DFT results

We ran DFT (r2SCAN) on MoCo2Zn [Fm-3m] and found that its states at the Fermi level per eV per atom of its element (Mo 4d) is 0.43, its states at the Fermi level per eV per atom of its element (Co 3d) is 0.24 and its states at the Fermi level per eV per atom of its element (Zn 3d) is 0.010.
We ran DFT (r2SCAN) on TaV4Fe5 [P4/mmm] and found that its unscreened plasma energy of free electrons is 4.35 eV, its least unscreened plasma energy over polarisations is 3.37 eV, its lowest plasmon is 16.51 eV, its sunlight absorbed by an opaque piece is 41 %, its daylight through a 10 nm film is 25 % and its width of hyperbolic range is 0.00 eV.
We ran DFT (r2SCAN) on BaPd5Sn3 [Cmcm] and found that its mean Bader charge (Ba) is 1.32 e, its mean Bader charge (Pd) is -0.53 e and its mean Bader charge (Sn) is 0.44 e.
When LiErS2 [R-3m] is calculated with r2SCAN shifted to the HSE06 gap (remark: 4f levels left out), the onset of direct absorption at 1 per μm is 4.08 eV, the theoretical onset above band gap is 1.16 eV, the onset of direct absorption at 10 per μm is 4.11 eV, the direct absorption at 589 nm is 0.00 per μm and the efficiency of an ideal solar cell 0.5 μm thick by direct absorption is 0.0 %.